{"formula": "Al6Ge", "sg": "No. 21", "xc": "r²SCAN", "average volume per atom [Å^3/atom]": 17.1}
{"formula": "Ba3SrCu2Se4", "sg": "P6322", "xc": "r²SCAN", "average volume per atom [Å^3/atom]": 29.2}